Relaxed structures from a DFT study of randomly placed W atoms on Ta sites in Ta2N (P-3m1); 12.1 per 100 lattice sites, or 18% of the Ta sites

They can include metastable forms, forms that only their symmetry keeps from distorting, and reference structures, such as a clean host or a free molecule. Many lattices were held, and may come from another functional. Learned potentials proposed many of the starting structures, and made any amorphous part.

A periodic cell (66 N, 108 Ta and 24 W atoms), relaxed in PBEsol with the lattice free:
198
Lattice="6.1209 -5.291 9.6232 9.1619 10.5728 0.0065 -7.6409 7.9414 9.62" pbc="T T T"
N 9.142 10.567 0.036
Ta -0.004 1.769 1.243
Ta 4.584 4.426 1.227
Ta 6.08 7.088 1.253
Ta 7.599 9.668 1.293
W 1.5 0.871 3.574
Ta 4.564 0.866 3.593
Ta -0.005 3.508 3.594
Ta 3.025 3.491 3.579
Ta 6.103 3.533 3.59
Ta 1.489 6.161 3.581
Ta 4.571 6.182 3.585
Ta 7.618 6.21 3.561
Ta 3.091 8.804 3.57
W 6.183 8.828 3.57
W 9.163 8.835 3.619
Ta 4.592 11.401 3.557
Ta 7.661 11.418 3.598
N 3.058 -0.011 4.822
N -1.554 2.611 4.835
N 1.512 2.636 4.84
N 4.577 2.642 4.821
N -0.008 5.27 4.826
N 3.038 5.276 4.805
N 6.109 5.313 4.822
N 9.141 5.315 4.802
N 1.51 7.948 4.784
N 4.601 7.948 4.803
N 7.655 7.907 4.831
N 10.705 7.901 4.826
N 3.032 10.565 4.791
N 6.109 10.587 4.825
N 4.599 13.174 4.805
N 9.142 10.564 4.851
Ta 1.517 -0.883 6.019
W 4.622 -0.905 6.046
Ta 3.054 1.731 6.048
Ta 4.568 4.425 6.048
Ta 7.655 4.406 6.033
Ta -0.006 7.063 6.03
W 3.038 7.065 6.019
Ta 1.545 9.683 6.031
W 4.568 9.692 6.032
W 4.534 14.925 6.043
Ta -0.018 1.73 6.069
Ta 6.106 1.752 6.053
Ta -1.544 4.393 6.053
Ta 1.535 4.419 6.063
Ta 9.182 7.037 6.073
Ta 12.215 7.009 6.083
Ta 6.068 7.09 6.054
W 7.559 9.651 6.062
W 3.115 12.274 6.063
Ta 6.04 12.296 6.094
W 9.338 3.662 8.281
Ta 3.06 -1.758 8.393
Ta 6.105 -1.757 8.377
Ta 1.535 0.876 8.396
Ta 4.587 0.897 8.404
Ta 7.649 0.936 8.405
Ta -3.05 3.529 8.385
Ta 0.013 3.535 8.414
Ta 3.043 3.541 8.397
Ta 6.149 3.532 8.427
Ta 12.189 3.574 8.395
Ta -4.587 6.16 8.388
Ta -1.528 6.184 8.381
Ta 1.542 6.182 8.377
Ta 4.589 6.186 8.353
Ta 7.661 6.161 8.402
W 10.708 6.156 8.418
Ta 13.75 6.167 8.412
Ta -3.056 8.832 8.383
Ta 0 8.844 8.38
Ta 3.096 8.836 8.358
Ta 9.163 8.805 8.398
Ta 6.118 8.863 8.376
Ta -1.537 11.473 8.367
Ta 1.562 11.495 8.373
W 4.603 11.482 8.371
Ta 7.64 11.455 8.399
Ta -0.016 14.134 8.391
Ta 3.081 14.087 8.37
N 4.58 -2.627 9.641
N 7.634 -2.635 9.636
N 3.065 0 9.643
N 6.132 0.005 9.612
N 9.176 0.039 9.629
N -1.53 2.637 9.643
N 1.546 2.628 9.646
N 10.668 2.644 9.619
N 4.572 2.674 9.62
N 7.731 2.724 9.576
N -3.042 5.286 9.628
N 0.005 5.316 9.619
N 3.079 5.317 9.621
N 6.107 5.312 9.641
N -4.582 7.926 9.627
N -1.515 7.949 9.616
N 4.586 7.949 9.623
N 7.633 7.933 9.629
N 10.691 7.947 9.637
N 1.543 7.967 9.598
N -3.056 10.588 9.624
N 0.014 10.604 9.605
N 3.046 10.583 9.597
N 6.109 10.571 9.644
N 9.147 10.568 9.649
N -1.527 13.245 9.631
N 1.53 13.241 9.617
N 4.572 13.223 9.632
N -0.025 15.883 9.64
N 3.052 15.862 9.627
N 9.1 5.249 9.653
N 12.238 5.284 9.664
W 6.136 1.807 10.821
W 1.541 4.431 10.839
Ta -3.039 7.057 10.848
Ta 0.032 7.07 10.84
Ta -1.504 9.714 10.847
W 1.549 9.725 10.847
Ta 6.057 12.315 10.847
Ta 4.618 -0.838 10.873
Ta 7.648 -0.844 10.852
Ta 0.014 1.778 10.873
Ta 3.087 1.777 10.887
Ta 9.136 1.823 10.858
Ta -1.499 4.411 10.86
Ta 4.582 4.422 10.855
W 7.587 4.365 10.91
W 10.637 4.425 10.858
Ta 9.169 7.014 10.851
Ta 12.198 7.038 10.859
Ta -6.123 7.067 10.879
Ta 3.046 7.086 10.85
Ta 6.098 7.081 10.863
Ta -4.593 9.703 10.858
W 4.508 9.738 10.854
Ta 7.601 9.675 10.893
Ta 10.686 9.725 10.896
Ta 0.031 12.333 10.851
W 3.035 12.295 10.852
Ta 1.544 14.972 10.858
Ta 4.583 14.97 10.865
Ta 3.066 -1.749 13.21
W 1.562 0.846 13.239
W 4.596 0.844 13.18
Ta 0.025 3.507 13.204
Ta 3.05 3.491 13.201
Ta 6.095 3.494 13.166
Ta 1.515 6.148 13.173
Ta -4.613 6.186 13.215
Ta -1.543 6.184 13.228
Ta 4.595 6.165 13.227
Ta 7.634 6.183 13.18
Ta 0.023 8.837 13.178
Ta 3.106 8.798 13.164
W 6.111 8.819 13.194
Ta 9.186 8.801 13.237
Ta 4.604 11.425 13.194
Ta 7.658 11.437 13.2
Ta 1.55 11.473 13.204
Ta 3.049 14.102 13.206
Ta 6.124 14.102 13.185
N 3.077 -0.027 14.444
N -1.514 2.626 14.442
N 1.542 2.648 14.445
N 4.583 2.635 14.434
N -3.083 5.27 14.44
N 0.008 5.284 14.44
N 3.044 5.276 14.421
N 6.147 5.261 14.42
N 1.541 7.938 14.418
N 4.589 7.923 14.444
N 7.659 7.902 14.436
N -1.507 7.965 14.425
N 3.076 10.548 14.407
N -0.004 10.582 14.425
N 6.141 10.577 14.443
N 9.151 10.556 14.438
N 4.602 13.217 14.427
Ta 3.075 1.734 15.641
W 3.029 12.309 15.639
Ta 0.035 1.726 15.656
Ta -1.53 4.412 15.657
Ta 1.55 4.412 15.684
W 4.599 4.424 15.653
Ta 3.057 7.031 15.664
Ta 6.13 7.019 15.65
Ta -0.007 7.063 15.66
Ta 7.65 9.64 15.668
Ta 1.548 9.723 15.651
Ta 4.593 9.688 15.653
Ta 6.101 12.333 15.684
Ta 0.003 3.529 18.029
Ta 1.52 6.187 18.029
Ta 3.051 8.836 18
Ta 7.627 11.47 18.029

A periodic cell (66 N, 108 Ta and 24 W atoms), relaxed in PBEsol with the lattice free:
198
Lattice="10.7106 7.9503 -0.0023 -4.582 7.9385 9.6011 7.6416 -7.939 9.6032" pbc="T T T"
W 4.649 4.39 1.209
W 7.592 4.389 1.22
Ta 9.203 7.028 1.203
Ta 3.066 1.763 1.27
Ta 3.014 -1.707 3.534
Ta 7.647 6.188 3.55
Ta 10.732 6.205 3.533
W 1.506 0.877 3.579
Ta 4.599 0.896 3.568
W 7.665 0.895 3.599
Ta 0.005 3.513 3.59
Ta 3.055 3.54 3.552
Ta 6.136 3.537 3.557
Ta 9.175 3.526 3.563
Ta 4.561 6.144 3.553
Ta 9.178 8.845 3.577
N 4.556 -2.62 4.78
N 3.076 0.009 4.8
N 6.103 0.006 4.806
N 9.179 0.02 4.82
N 4.559 2.643 4.809
N 1.554 2.665 4.786
N 7.659 2.693 4.805
N 10.694 2.675 4.792
N -0.018 5.266 4.816
N 3.062 5.276 4.806
N 6.12 5.318 4.804
N 9.197 5.318 4.775
N 12.244 5.335 4.788
N 4.582 7.908 4.799
N 7.659 7.944 4.807
N 10.676 7.933 4.789
N 9.156 10.605 4.813
Ta 6.106 -3.52 6.02
Ta 4.569 -0.88 6.048
Ta 7.642 -0.857 6.034
W 0.033 1.737 6
Ta 2.994 1.738 6.047
Ta 6.128 1.785 6.008
Ta 9.19 1.808 6.011
Ta 12.213 1.811 6.022
Ta 1.528 4.415 6.038
Ta 4.603 4.407 6.04
Ta 7.678 4.463 6.042
W 10.732 4.497 6.032
Ta 13.729 4.462 6.024
Ta -0.011 7.047 6.038
Ta 3.064 7.058 6.024
Ta 9.195 7.059 6.041
W 12.205 7.12 6.031
W 4.58 9.71 6.015
Ta 7.623 9.715 6.036
Ta -1.544 4.394 6.062
Ta 6.118 7.102 6.059
Ta 16.83 0.879 8.343
Ta 10.72 6.206 8.33
Ta 0.006 8.809 8.349
Ta 3.088 8.818 8.329
Ta 9.204 8.844 8.329
W 7.699 -4.404 8.402
Ta 6.166 -1.778 8.358
W 9.161 -1.808 8.365
Ta 12.198 -1.798 8.375
Ta 3.058 -1.745 8.39
W 1.549 0.823 8.368
Ta 4.603 0.893 8.371
Ta 7.675 0.868 8.385
Ta 10.695 0.859 8.379
Ta 13.755 0.859 8.365
Ta 0.016 3.508 8.366
Ta 3.052 3.521 8.389
Ta 6.138 3.539 8.361
Ta 12.249 3.527 8.359
Ta 15.318 3.537 8.383
Ta 9.196 3.564 8.357
Ta 1.52 6.142 8.391
W -1.579 6.176 8.395
Ta 4.64 6.2 8.376
W 7.636 6.216 8.413
W 6.137 8.789 8.405
Ta 4.607 11.44 8.368
Ta 7.639 11.462 8.37
W 6.203 14.13 8.385
N 7.63 -7.912 9.597
N 6.128 -5.327 9.591
N 9.178 -5.325 9.625
N 4.611 -2.633 9.591
N 7.635 -2.649 9.62
N 10.713 -2.638 9.62
N 13.79 -2.62 9.574
N 3.107 0.004 9.613
N 6.126 -0.014 9.611
N 9.19 -0.012 9.611
N 12.228 -0.021 9.609
N 15.299 -0.02 9.585
N 1.533 2.64 9.597
N 13.777 2.642 9.594
N 4.602 2.666 9.612
N 7.674 2.673 9.596
N 10.717 2.66 9.592
N -0.008 5.266 9.585
N 3.098 5.313 9.593
N 6.106 5.281 9.603
N 9.221 5.311 9.585
N 12.228 5.308 9.577
N 1.544 7.941 9.594
N 4.557 7.942 9.611
N 10.687 7.949 9.594
N -1.504 7.978 9.602
N 7.713 7.983 9.591
N 0.003 10.534 9.604
N 3.082 10.556 9.594
N 6.118 10.607 9.613
N 9.178 10.587 9.607
N 4.588 13.206 9.586
N 7.659 13.195 9.614
Ta 6.101 -3.559 10.828
Ta 9.196 -3.523 10.815
Ta 4.595 -0.909 10.848
Ta 13.77 -0.918 10.825
Ta 3.047 1.755 10.817
Ta 6.14 1.778 10.826
Ta 9.194 1.792 10.832
Ta 12.257 1.78 10.821
Ta 15.282 1.755 10.827
Ta -1.498 4.414 10.835
W 1.566 4.424 10.844
Ta 4.588 4.43 10.848
Ta 10.766 4.437 10.837
W 13.762 4.44 10.799
Ta 7.657 4.463 10.807
W -3.046 7.047 10.786
Ta -0.016 7.028 10.804
W 6.147 7.082 10.78
Ta 9.201 7.062 10.834
W 12.261 7.059 10.801
Ta 1.57 9.705 10.846
Ta 4.619 9.678 10.849
Ta 7.633 9.704 10.842
Ta 10.742 9.701 10.814
Ta 6.105 12.397 10.834
Ta 7.654 -6.207 10.868
Ta 7.676 -0.889 10.857
Ta 10.71 -0.904 10.858
Ta 3.059 7.052 10.853
Ta 15.267 3.569 13.145
Ta 6.129 -1.765 13.192
W 9.156 -1.782 13.187
Ta 1.522 0.854 13.174
Ta 4.595 0.898 13.177
Ta 7.651 0.863 13.188
Ta 10.689 0.861 13.188
Ta 13.748 0.881 13.192
Ta 0 3.546 13.168
Ta 6.107 3.546 13.191
Ta 9.153 3.538 13.161
Ta 12.233 3.51 13.155
Ta 3.042 3.551 13.17
Ta 1.534 6.197 13.169
Ta 4.611 6.24 13.161
Ta 7.617 6.223 13.152
Ta 10.7 6.196 13.165
Ta 13.74 6.185 13.162
W 6.091 8.792 13.157
Ta 9.137 8.849 13.158
Ta 7.626 11.465 13.166
N 4.57 -2.647 14.425
N 3.072 0.02 14.403
N 6.091 0.003 14.433
N 9.166 -0.005 14.417
N 1.522 2.636 14.386
N 7.649 2.649 14.407
N 4.574 2.663 14.416
N 10.696 2.657 14.388
N 13.772 2.674 14.409
N 3.079 5.321 14.394
N 6.112 5.315 14.415
N 9.163 5.31 14.39
N 12.214 5.278 14.382
N 7.653 7.957 14.415
N 10.685 7.961 14.393
N 9.176 10.623 14.4
Ta 3.036 1.779 15.639
Ta 6.117 1.785 15.646
Ta 9.193 1.778 15.64
Ta 7.648 4.419 15.644
Ta 10.711 4.415 15.621
Ta 9.198 7.074 15.632
W 12.231 7.063 15.608
Ta 10.705 9.713 15.618
Ta 4.534 -0.893 15.669
Ta 4.578 4.435 15.672
Ta 13.719 4.44 15.653
Ta 6.122 7.081 15.654
Ta 10.773 6.165 17.933
Ta 4.599 0.872 17.987
W 6.094 3.542 18.015
Ta 9.148 3.528 18.008

A periodic cell (66 N, 108 Ta and 24 W atoms), relaxed in PBEsol with the lattice free:
198
Lattice="-6.1057 5.2953 9.595 -10.703 -7.9534 -4.8013 3.0585 -10.6056 9.6067" pbc="T T T"
N -10.691 -7.943 -4.795
Ta -12.176 -7.073 -1.255
Ta -4.603 -4.426 -1.25
Ta -10.702 -9.71 -1.232
W -9.147 -7.074 -1.199
Ta -7.668 -4.404 -1.245
N -9.171 -10.596 0.006
N -10.705 -7.971 0.011
N -7.622 -7.992 0.008
N -12.211 -5.307 -0.017
N -9.188 -5.274 -0.013
N -6.123 -5.277 0.004
N -4.576 -2.683 0.009
W -7.634 -11.519 1.204
Ta -9.164 -8.856 1.224
Ta -10.706 -6.177 1.213
Ta -7.641 -6.188 1.194
W -4.576 -6.186 1.215
Ta -3.052 -3.553 1.24
Ta -9.188 -3.531 1.242
Ta -6.103 -3.521 1.246
W -4.573 -0.88 1.207
Ta -1.521 -0.862 1.228
Ta -6.1 -8.834 1.268
Ta -6.085 -12.403 3.523
Ta -10.7 -4.412 3.545
Ta -7.61 -15.018 3.612
Ta -9.166 -12.371 3.56
Ta -4.555 -9.756 3.587
Ta -10.701 -9.723 3.621
Ta -7.63 -9.734 3.564
Ta -12.24 -7.082 3.58
Ta -9.163 -7.077 3.564
Ta -6.092 -7.066 3.561
Ta -3.031 -7.078 3.557
Ta -13.745 -4.422 3.576
Ta -7.651 -4.407 3.582
Ta -4.61 -4.419 3.552
Ta -1.515 -4.442 3.584
W -6.117 -1.757 3.576
Ta -3.093 -1.769 3.555
Ta -9.17 -1.744 3.567
Ta -4.588 0.855 3.558
N -6.06 -15.878 4.769
N -10.695 -13.262 4.806
N -4.634 -13.278 4.804
N -7.62 -13.228 4.79
N -6.135 -10.657 4.805
N -12.23 -10.613 4.826
N -9.145 -10.621 4.808
N -3.062 -10.617 4.823
N -7.644 -7.966 4.8
N -4.57 -7.968 4.795
N -1.533 -7.977 4.79
N -10.691 -7.944 4.805
N -15.266 -5.298 4.82
N -12.207 -5.311 4.799
N -9.206 -5.328 4.812
N -6.117 -5.312 4.807
N -3.079 -5.302 4.783
N 0.05 -5.297 4.797
N -4.567 -2.675 4.802
N -1.529 -2.656 4.794
N -13.749 -2.632 4.794
N -10.717 -2.636 4.779
N -7.657 -2.649 4.795
N -9.165 0.002 4.797
N -6.118 0.02 4.795
N -3.035 0.002 4.784
W -7.661 -16.754 6.021
W -9.154 -14.11 6.015
W -10.678 -11.507 6.028
Ta -4.603 -11.531 6.033
Ta -1.532 -11.477 6.048
W -9.192 -8.872 6.02
Ta -6.128 -8.855 6.008
W -12.219 -8.827 6.038
Ta -3.038 -8.82 6.04
Ta -0.01 -8.828 6.012
W -13.726 -6.237 6.044
Ta -7.652 -6.211 6.023
Ta -4.566 -6.196 6.031
W -1.522 -6.166 6.016
Ta -12.231 -3.55 6.012
Ta -3.034 -3.566 6.033
Ta 0.025 -3.554 6.032
Ta -15.281 -3.519 6.033
Ta -9.192 -3.548 6.029
Ta -6.111 -3.535 6.017
Ta -10.701 -0.878 6.016
Ta -7.624 -0.898 6.033
Ta -4.584 -0.89 6.014
Ta -1.537 -0.898 6.046
Ta -6.095 1.777 6.027
Ta -3.035 1.778 6.01
W -6.193 -14.195 6.052
Ta -7.695 -11.534 6.066
Ta -10.751 -6.246 6.063
Ta 1.53 -6.184 6.057
Ta -13.833 -0.882 6.062
Ta -7.643 -15.015 8.326
Ta -12.193 -12.369 8.342
Ta -13.74 -9.705 8.345
Ta -10.7 -9.727 8.334
Ta -0.021 -7.062 8.344
Ta -15.226 -7.05 8.349
Ta -1.521 -4.429 8.348
Ta -10.663 -15.001 8.366
W -9.185 -12.367 8.397
Ta -6.116 -12.372 8.378
Ta -3.038 -12.369 8.385
Ta -0.004 -12.364 8.406
Ta -7.661 -9.713 8.361
Ta -4.594 -9.732 8.353
Ta -1.52 -9.73 8.401
Ta 1.558 -9.705 8.365
W -12.229 -7.085 8.42
Ta -9.171 -7.096 8.375
Ta -6.107 -7.069 8.408
Ta -3.062 -7.065 8.388
Ta -13.73 -4.449 8.357
Ta -10.685 -4.446 8.359
Ta -7.655 -4.429 8.357
Ta -4.599 -4.428 8.394
Ta -12.225 -1.776 8.385
Ta -9.167 -1.761 8.402
Ta -6.121 -1.767 8.395
Ta -3.061 -1.781 8.371
Ta -7.622 0.88 8.372
Ta -4.565 0.891 8.367
Ta -6.111 3.536 8.362
N -10.72 -13.252 9.612
N -7.633 -13.271 9.585
N -4.583 -13.258 9.609
N -12.227 -10.607 9.58
N -9.184 -10.58 9.587
N -6.112 -10.61 9.613
N -3.075 -10.59 9.609
N 0.031 -10.575 9.613
N -13.773 -7.997 9.615
N -10.672 -7.998 9.598
N -7.65 -7.971 9.621
N -4.586 -7.99 9.613
N -1.51 -7.951 9.612
N 1.514 -7.926 9.594
N -12.217 -5.279 9.608
N -9.173 -5.315 9.623
N -6.138 -5.296 9.625
N -3.033 -5.29 9.611
N -10.702 -2.683 9.595
N -7.636 -2.676 9.608
N -4.586 -2.662 9.626
N -9.174 0.023 9.596
N -6.09 0.003 9.614
N -3.061 -0.029 9.617
N -7.627 2.642 9.614
W -9.177 -14.134 10.794
W -10.714 -11.476 10.807
Ta -7.682 -11.514 10.796
W -12.226 -8.857 10.805
Ta -6.116 -8.856 10.849
Ta -3.05 -8.834 10.829
Ta 0.035 -8.82 10.84
Ta -10.737 -6.227 10.8
W -4.57 -6.196 10.801
Ta -1.506 -6.171 10.834
Ta -9.162 -3.521 10.844
Ta -6.126 -3.547 10.848
Ta -3.025 -3.544 10.836
W -7.661 -0.882 10.811
Ta -4.573 -0.878 10.839
Ta -6.082 1.753 10.836
Ta -4.552 -11.502 10.852
Ta -9.2 -8.872 10.896
Ta -7.648 -6.192 10.85
Ta -9.189 -12.348 13.138
W -10.585 -9.665 13.102
W -7.667 -4.486 13.146
Ta -12.203 -12.343 13.16
W -7.674 -9.694 13.206
Ta -4.597 -9.734 13.176
W -9.139 -7.086 13.183
Ta -6.129 -7.063 13.16
Ta -3.053 -7.063 13.163
Ta -4.596 -4.431 13.173
Ta -6.13 -1.771 13.175
N -9.212 -10.646 14.407
N -4.587 -7.954 14.394
N -7.617 -7.939 14.41
N -1.507 -7.943 14.387
N -6.114 -5.315 14.397
N -3.029 -5.287 14.395
N -4.569 -2.644 14.392
Ta -9.192 -8.848 15.572
Ta -6.105 -8.843 15.642
Ta -4.566 -6.186 15.633
Ta -1.496 -6.17 15.642
Ta -3.022 -3.518 15.628
